{"compound": "Li2GdSiN3", "space_group": "C2/m", "method": "r2SCAN", "calculated E_gap [eV]": 2.45}
{"compound": "Rh₃Sn", "space_group": "Pm-3m", "method": "r2SCAN", "calculated E_gap [eV]": 0.00}
{"compound": "V₃Si₅As", "space_group": "C2", "method": "HSE06", "calculated E_gap [eV]": 0.00}
{"compound": "Ge₆Si₆PS₂₆", "space_group": "P1", "method": "r2SCANh", "calculated E_gap [eV]": 1.52}
{"compound": "Zn₃₀OTe₂₃S₆", "space_group": "P1", "method": "HSEsol", "calculated E_gap [eV]": 1.36}
{"compound": "TiAg2Au", "space_group": "P2/m", "method": "r2SCAN", "calculated E_gap [eV]": 0.00}
{"compound": "La₅Nb₂O₁₂", "space_group": "C2/m", "method": "HSE06", "calculated E_gap [eV]": 1.85}
{"compound": "ordered BeGe₀.₅Si₀.₅As₂", "space_group": "Pc", "method": "r2SCAN+rVV10", "calculated E_gap [eV]": 0.77}